compound & symmetry & system & functional & remark & Ir-rich equilibrium activation enthalpy of diffusion via V_Ir, with its most stable site as the zero of energy [eV] & equilibrium activation energy Q for diffusion via Ir vacancies in the Si-rich limit, measured from its lowest-energy site [eV] \\
\hline
IrSi & #62 & V solute, rich limits set by the pure elements or spontaneous vacancies, ignoring other compounds & DFT (r2SCAN) & this method missed its lab check; this route is in doubt & 5.68 & 3.43 \\